First-principles data

HSE06 predicts that Mn3Sn (Fm-3m) (remark: not the ground state; doubtful: it includes the strain energy of another functional's geometry) has a formation energy per atom of 0.18 eV per atom. PBEsol gives hafnium zirconium titanium sulfide (HfZr2TiS8) (C222, orthorhombic) a lattice constant a of 7.030 Å, a unit-cell edge length b of 10.62 Å, a c-axis length of 7.035 Å, a mass per unit volume of 4.206 g/cc and an average nearest-neighbor distance of 2.452 Å. SCAN predicts that indium gallium selenide (In5Ga3Se8) (Pm, monoclinic) (at the lattice parameters of In5Ga3S8) has a calculated energy gap of 0.66 eV. rev-vdW-DF2 gives LiGeBiSe3 (P3m1, trigonal) a lowest q = 0 optical phonon frequency ν_opt (minus sign if imaginary) of 54.91 cm^-1.